Calculated properties

Calculations on trigonal BeCdTe$_3$Zn (11$\bar{2}$0) (space group P3m1) (4.3 Å thick) with HSE06 yield a theoretical direct gap E$_g$,dir of 3.237 eV. Calculations on a sheet of Mo2S3Te (space group P2/m) (1 layer) with LDA yield a theoretical direct gap E$_g$,dir of 1.546 eV. Calculations on a (100) surface slab of potassium sodium scandium fluoride K2NaScF6 (thickness: approx. 12 Å) with HSE06 yield a theoretical direct gap E$_g$,dir of 6.893 eV. Calculations on orthorhombic Bi$_2$Ca$_3$HNa (100) (space group Immm) (9.2 Å thick) with HSE06 yield a theoretical direct gap E$_g$,dir of 0.406 eV. With r²SCAN+D3(BJ), we obtain for a sheet of TeSe2 (space group R-3m) (3 layers) a theoretical direct gap E$_g$,dir of 0.679 eV. With HSEsol, we obtain for Cs2Hg3Ge2S8 (space group P-1) a theoretical direct gap E$_g$,dir of 2.840 eV. Calculations on tetragonal Cs$_2$F$_4$Hg (001) (space group I4/mmm) (21.4 Å thick) with WC yield a theoretical direct gap E$_g$,dir of 3.536 eV. With HSE06, we obtain for the (11-20) surface of Cs2PdTeO6 (space group P-3m1) (12.8 Å film) a theoretical direct gap E$_g$,dir of 3.547 eV. With WC, we obtain for orthorhombic Cd$_2$HgMg$_2$Te$_5$ (100) (space group Imm2) (6.9 Å thick) a theoretical direct gap E$_g$,dir of 1.706 eV. As measured, AsLiZn (F-43m) has a band gap of 1.51 eV. Calculations on half-Heusler AsLiZn with HISS+SOC yield a theoretical direct gap E$_g$,dir of 1.786 eV. With GW (G₀W₀@r²SCAN), we obtain for orthorhombic KNa$_2$P (100) (space group Pmmn) (4.9 Å thick) a theoretical direct gap E$_g$,dir of 1.491 eV. With LAK, we obtain for tetragonal AlBN$_2$ (100) (space group P$\bar{4}$m2) (7.0 Å thick) a theoretical direct gap E$_g$,dir of 2.869 eV. With HISS, we obtain for monoclinic Bi$_2$ClS$_4$Sc (010) (space group C2/m) (3.9 Å thick) a theoretical direct gap E$_g$,dir of 3.643 eV. With HISS, we obtain for a free-standing 2D crystal of monoclinic HfPt$_3$S$_8$ (space group C2/m) (2 ML) a theoretical direct gap E$_g$,dir of 2.481 eV and a m$_h$* (harmonic average over directions) of 1.564 m0. With HSE06, we obtain for tetragonal GeLi$_2$RaSe$_4$ (100) (space group I$\bar{4}$2m) (7.0 Å thick) a theoretical direct gap E$_g$,dir of 3.073 eV. Calculations on monoclinic S$_2$Ti (space group C2/m) with r²SCAN-L (remark: doubtful: the gap is so narrow that the bands may be crossed or inverted) yield a theoretical direct gap E$_g$,dir of 0.549 eV. With HSE06, we obtain for monoclinic FLuO$_3$Se (100) (space group P2$_1$/m) (8.5 Å thick) a theoretical direct gap E$_g$,dir of 5.903 eV. With HSE06, we obtain for orthorhombic ordered InP$_{0.5}$As$_{0.5}$ (010) (space group Pmn2$_1$) (17.0 Å thick) a theoretical direct gap E$_g$,dir of 1.294 eV. Calculations on the (100) surface of SrCaZnP2 (space group Cmc21) (8.2 Å film) with HSE03 yield a theoretical direct gap E$_g$,dir of 1.214 eV. With HSE06, we obtain for the (100) surface of YAgS2 (space group P2/m) (6.5 Å film) a theoretical direct gap E$_g$,dir of 2.977 eV. With HISS, we obtain for trigonal ordered Hg$_{0.25}$Zn$_{0.75}$S (11$\bar{2}$0) (space group P3m1) (9.6 Å thick) a theoretical direct gap E$_g$,dir of 3.080 eV. Calculations on monoclinic AlIn$_3$N$_3$P (010) (space group Cm) (7.1 Å thick) with HLE16 yield a theoretical direct gap E$_g$,dir of 1.249 eV. With N12-SX, we obtain for orthorhombic N$_2$OTi$_2$ (010) (space group Cmc2$_1$) (12.0 Å thick) a theoretical direct gap E$_g$,dir of 3.241 eV. With HSEsol, we obtain for trigonal As$_2$Li$_3$Y (space group P$\bar{3}$m1) a theoretical direct gap E$_g$,dir of 1.743 eV. With HISS, we obtain for monoclinic BiO$_4$Sc (space group P2/c) a theoretical direct gap E$_g$,dir of 3.645 eV. With HSE06, we obtain for monoclinic KO$_6$ScTi$_2$ (001) (space group C2/c) (11.7 Å thick) a theoretical direct gap E$_g$,dir of 5.071 eV. With HSE06+D3, we obtain for monoclinic Cl$_2$PtS$_2$ (space group C2/m) a theoretical direct gap E$_g$,dir of 1.405 eV. With HSEsol, we obtain for trigonal AsCaMg$_2$Sb (11$\bar{2}$0) (space group P3m1) (11.2 Å thick) a theoretical direct gap E$_g$,dir of 1.517 eV. With HSE06+D3, we obtain for monoclinic GaSbSe$_2$Te (space group Pm) a theoretical direct gap E$_g$,dir of 1.158 eV. In the lab, AlCuSe2 (I-42d) shows a band gap of 2.67 eV (direct). Calculations on tetragonal AlCuSe$_2$ (space group P4$_2$/m) with HSE06 yield a theoretical direct gap E$_g$,dir of 4.096 eV. With HSE06, we obtain for the (100) surface of Li2BaAs2 (space group I4/mmm) (13.5 Å film) a theoretical direct gap E$_g$,dir of 0.940 eV. With HSE06, we obtain for tetragonal La$_2$O$_2$Pd (100) (space group I4/mmm) (7.9 Å thick) a theoretical direct gap E$_g$,dir of 0.653 eV.